DFT results

| Crystal | System | Theory | Remark | N 1s XPS binding energy referred to the vacuum level of the surface before adsorption and calibrated to a single measured peak [eV] | Nitrogen 1s core-electron binding energy shift (ΔCEBE) from the same level in the substrate [eV] | Initial-state contribution to the N 1s core-level shift relative to the substrate peak [eV] | Final-state term of ΔEB(N 1s) relative to the substrate peak [eV] |
|---|---|---|---|---|---|---|---|
| amorphous Si3N4 with areal densities of 4.3 × 10¹⁴ NH2/cm² and 4.3 × 10¹⁴ NH/cm² | surface N atom (bonded to 3 Si; 3.7 Å below the adsorbate-free surface's top heavy atom) beside intact adsorbed Mo(NMe2)4, coverage 0.86 per nm² | r²SCAN ΔSCF on r²SCAN+rVV10 geometries | its lab check passed, but had no case like this; one small patch, and a learned potential made the glass; the surface is metastable, as it has a lower form; partly dissociated, with a bond stretched by over 18%; a bond of the surface opens | 401.24 | 0.22 | 0.48 | -0.26 |